First-principles data

We ran ωB97X-D3(BJ) on an intermediate of the gas-phase ligand exchange ScCl3 + AlH(CH3)2 → ScHCl2 + Al(CH3)2Cl (singlet, with both the old and the new bonds) and found that its entropy at 298 K and 1 bar relative to the separated reactants is -165.6 J/(mol K), its Sc-Al distance (additional bond between the two reactants) is 3.02 Å, its Sc-Al Mayer bond order (additional bond between the two reactants) is 0.19 and its total Hirshfeld charge on the first reactant's atoms is -0.01 e.